DFT results

Within rev-vdW-DF2, a 3-atom Ni cluster on Si(111), with one CH3 on each top Si atom (lowest form found, unreacted with the surface) (remark: the same calculation in r2SCAN+rVV10 missed its lab check; an atom lies within the surface; the program warned about an electronic state; the flat form isn't level) is found to have an Eb = (E_slab + n E_atom − E_cluster/slab)/n of 4.24 eV.